First-principles data

Formula, Space group, System, Functional, Remark, Result
gas-phase reaction SnCpMe3 → SnMe3 + Cp, -, -, a collision-limit estimate on CCSD(T)//PBE0-D3(BJ), not checked against measurements, log10 of the upper-bound first-order rate constant (s⁻¹) in the high-pressure limit at 200 °C -8.2; log10 of the upper-bound first-order rate constant (s⁻¹) in the high-pressure limit at 300 °C -3.4; log10 of the upper-bound first-order rate constant (s⁻¹) in the high-pressure limit at 400 °C 0.0
gallium arsenide, F-43m, "Cu interstitial at the As-core 90° Shockley partial dislocation, Burgers vector 1/6⟨112⟩, line along ⟨110⟩, glide plane (111), core structure: glide set, with the double-period reconstruction, one defect per 16.0 Å of line", r2SCAN meta-GGA, "this method missed its lab check in Si; includes the potential of a charged line, which depends on the cell", binding energy to the dislocation (positive = attractive) at a Fermi level 0.2 eV above the VBM 0.58 eV; binding energy to the dislocation (positive = attractive) at a Fermi level 0.82 eV above the VBM 2.49 eV
reaction Ir(MeCp)(cod)(g) + 14 HCOOH(g) → Ir(s) + 28 CO(g) + 47/2 H2(g), -, "cod: 1,5-cyclooctadiene", ωB97M(2) with measured sublimation enthalpies, the same calculation in ωB97M-V missed its lab check, reaction enthalpy at 298 K 22.25 eV
hafnium oxide, Pca21, "C_O, charge +3, spin 1/2, on the O site with 4 Hf at a mean 2.18 Å, about C1 symmetry, nucleus: Hf with 6 O at 2.05 to 2.18 Å and 1 C at 2.35 Å, 2.35 Å from the atom with the most spin", r2SCAN on HSE06 geometries, the electron may be partly the host's own, site spin magnetisation (Voronoi-cell integration) 0.055 electrons
ruthenium, P63/mmc, "isolated 2.99 nm thick (0001) slab, slab of 14 atomic layers, ordered O adlayer (7.9 atoms/nm²) on the top surface", r2SCAN meta-GGA, -, "relaxed interlayer spacing d_1,2 (layers numbered from the top) 2.118 Å; relaxed interlayer spacing d_2,3 (layers numbered from the top) 2.149 Å; relaxed interlayer spacing d_3,4 (layers numbered from the top) 2.136 Å"
ZrRhSn, P-62c, r2SCAN-optimized geometry, LAK, -, "specific Sharvin conductance, (0001) plane 0.360 ×10¹⁵ S/m²; specific Sharvin conductance, (10-10) plane 0.111 ×10¹⁵ S/m²; specific Sharvin conductance, (11-20) plane 0.114 ×10¹⁵ S/m²; specific Sharvin conductance, (10-11) plane 0.248 ×10¹⁵ S/m²"
alpha-quartz silica, -, "(As_Si–B_Si) defect complex, q = -1, S = 1/2, approximately C1 symmetry", DD-PBE0 on HSE06 geometries, this charge is never the stable one, total spin population on the As atoms 0.38 electrons; total spin population on the B atoms 0.00 electrons; total spin population on the O atoms 0.61 electrons; total spin population on the Si atoms 0.01 electrons
a-InZnO (In:Zn = 1:2), -, "Zn atom (bonded to 5 O; 2.96 Å from the defect) at interstitial H (charge -1; as a hydroxyl; nearest metals Zn at 2.4 Å, In at 2.4 Å, In at 2.8 Å, Zn at 3.0 Å and In at 3.0 Å)", HSE06 on r2SCAN geometries, "such values missed their lab check; a learned potential made the glass; it may ionize in a larger cell; metals trap two of the electrons, and in HSE06 such forms are almost never as stable as charge +1", zinc-67 quadrupolar coupling C_Q 11.8 MHz
gaseous Fe(CO)4(NH3), -, name: amminetetracarbonyliron, ωB97M-V//ωB97X-D3(BJ), not checked against measurements; the double hybrid and the other functionals disagree, ionisation energy (vertical) 7.30 eV; adiabatic electron affinity (AEA) with the anion as a loose complex of fragments 1.25 eV
"substitutional Cl on Mo sites at the MoSi2(110)/TiN(111) interface (tetragonal MoSi2, Ti-terminated TiN)", -, "one solute atom per 0.71 nm², with TiN strained 0.9% and 0.6% to fit a 4:9 surface-cell match at 0.1° rotation", RPBE, "not checked against measurements; an idealized interface, with no sites tried inside the TiN", "E_seg at the most stable segregation site, relative to a substitutional site in bulk MoSi2 (negative if bound) -3.06 eV"
Al(C2H5)F2* decomposition to AlF2* + C2H5* on an Al-terminated γ-TiAl(110) slab, -, -, RPBE//rev-vdW-DF2, this method puts whole depositions too far uphill, ΔrE for separately adsorbed species 0.45 eV
a-GaZnO (Ga:Zn = 5:1), -, "Ga atom (neighbours O at 1.79, 1.86 and 1.90 Å; H at 1.59 Å; nearest metal Ga at 3.05 Å; 1.59 Å from the defect) at an O vacancy holding one H (charge 0; as H on metal; the missing O was bonded to 3 Ga; nearest metals Ga at 1.8 Å, Ga at 2.0 Å, Ga at 2.1 Å, Ga at 3.2 Å and Ga at 3.4 Å)", r2SCAN meta-GGA, a learned potential made the glass; it may ionize in a larger cell; this form is never the stable one in HSE06, s-projected atomic spin population (PAW sphere) 0.005 electrons; p component of the local spin magnetization in the PAW sphere 0.009 electrons; net spin of d character in the atom's projector augmented-wave sphere 0.006 electrons
the reaction C2H5* → C2H4* + H* on Rh(211), -, -, optB88-vdW//rev-vdW-DF2, not checked against measurements, ΔrE for separately adsorbed species -0.37 eV
dimer-reconstructed Si(100)-(2×1) surface with each dimer atom capped by one H, -, "etch step (*Ge)2(*SiH)SiH + H2O2(g) → (*Ge)2SiH(OH) + *SiH(OH) (H2O2 breaking the Si-Si dimer bond; Ge in place of two of the site's Si neighbours), lateral cell area of 1.18 nm²", RPBE//r2SCAN+rVV10, not checked against measurements; other bonds change too, reaction energy referenced to the separated reactants -4.06 eV
clean InP(110), -, "surface In atom (bonded to 3 P, and to Cl of the adsorbate; 0.2 Å below the adsorbate-free surface's top heavy atom) beside reacted Cl2 (split into Cl (on In) and Cl (on P)), surface coverage 0.68 nm⁻²", r2SCAN on r2SCAN+rVV10 geometries, other products may be lower, Q_Bader of In (ground state) 1.09 e; Bader charge of In with the core hole (hole charge included) 1.28 e
"Al(110) slab, initially bare, with Br surface coverage of 17.8 atoms per square nanometre", -, lateral cell area of 0.90 nm², r2SCAN+rVV10, "a rebuilt layer, which a real surface needn't reach; from a provisional projection", ⟨ICOHP⟩ of Br–Al bonds for an added Br atom bound to 2 Al with at least one of them over 0.6 Å higher than itself -3.88 eV; mean bromine–aluminum bond order from ICOBI for added bromine that is 2-fold coordinated by aluminum and sits over 0.6 Å below at least one of those atoms 0.52
clean TiN(100), -, "surface Ti atom (bonded to 5 N, and to Cl of the adsorbate; 0.1 Å above the adsorbate-free surface's top heavy atom; one of 2 alike) beside the adsorbed product of the step MoO2Cl* → MoO2* + Cl* (earlier: MoO2Cl2 dissociates at its bond to Cl), surface coverage 0.86 nm⁻²", r2SCAN ΔSCF on r2SCAN+rVV10 geometries, "its lab check passed, but had no case like this; the product may have lower forms", "Ti 2p3/2 BE shift from the substrate signal 0.63 eV; Ti 2p3/2 XPS shift due to initial-state effects, measured from the substrate's own peak 0.69 eV; Ti 2p3/2 final-state shift vs. the substrate line -0.06 eV"
tungsten disilicide, I4/mmm, "disorder due to antisite defects, chemical long-range order 0.90 on a scale from 0 for random to 1 for ordered", LDA on PBEsol geometries, -, "g(EF), electronic density of states per atom at the Fermi level 0.23 states/(eV atom); excess energy per atom over the defect-free crystal 0.152 eV/atom"
clean platinum (111) surface, -, "MoCl5 adsorbed on a full inhibitor layer of aniline (bound by aniline → aniline*; 1.8 per nm²), less one molecule per cell,, lateral cell area: 1.67 nm²", optB88-vdW//r2SCAN+rVV10, not checked against measurements, molecular adsorption energy (negative if bound) -3.03 eV
(01-12) surface of α-AlF3 at its pentacoordinate site, -, "reaction AlCl* + F* + SiCl4(g) → AlCl2* + SiFCl3(g) at a top Al atom (originally bonded to 5 F), lateral cell area of 1.92 nm²", ωB97M-V//r2SCAN+rVV10, not checked against measurements; a state may be metastable, ΔE_rxn for the ligand-uptake step -0.05 eV
rutile-structured TiO2 with 2 aluminum substituted for titanium and 1 missing oxygen atom per 8 formula units, -, "lowest-energy arrangement considered, +2% biaxial epitaxial strain, (101) film, SG P1, axes as in ideal rutile", DFT (PBEsol), the same calculation in PBEsol on the r2SCAN+rVV10 structure missed its lab check, optical relative permittivity parallel to a 5.32; high-frequency relative permittivity ε∞ in the b direction 5.37; high-frequency relative permittivity parallel to the c axis 6.41
amorphous In-Ga-Zn oxide (In:Ga:Zn = 2:3:1), -, "In atom (bonded to 6 O; 3.18 Å from the defect) at an O vacancy holding one H (charge -1; as H on metal; the missing O was bonded to 1 In and 2 Ga; nearest metals Ga at 1.8 Å, Ga at 1.8 Å, In at 2.1 Å, Ga at 3.6 Å and Ga at 3.6 Å)", r2SCAN meta-GGA, "not checked against measurements; a learned potential made the glass; it may ionize in a larger cell; metals trap two of the electrons, and in HSE06 such forms are almost never as stable as charge +1; without the cell's charged background, about 0.2 eV higher per unit of positive charge; with the core hole its sign may differ", "In 1s binding energy shift in the initial-state approximation, relative to the In mean in the pristine film -0.45 eV; defect-induced initial-state shift in the In 1s binding energy of the same atom 0.01 eV"
regular Si-O bond near the interface of HfO2/SiO2 on Si(001), -, "1.7 Å into the amorphous SiO2 from interface 1, the upper (001) face of Si against SiO2, total charge 0, reaction: among the atoms of Si-O + H2O, a step that breaks Hf-O and O-H and forms O-H and Si-O", r2SCAN + transition-state theory with a kT/h prefactor, one path at one site in one model; a more direct path may be much lower; not checked against measurements, log10(kf/s⁻¹) with zero-point energy correction at 125 °C -24.3; log10(kf/s⁻¹) with zero-point energy correction at 400 °C -8.9; log10 of the ZPE-corrected reverse rate constant in s⁻¹ at 125 °C 5.7; log10 of the ZPE-corrected reverse rate constant in s⁻¹ at 400 °C 8.9
antipolar o-HfO2 (Pbca) doped with 12.5 cat.% Ta and with N on 6.25% of the anion sites, -, "zero stress, one Hf28Ta4O60N4 special quasirandom structure (SQS)", r2SCAN meta-GGA, not checked against measurements, total energy relative to the ferroelectric orthorhombic phase (Pca21) -8.6 meV per formula unit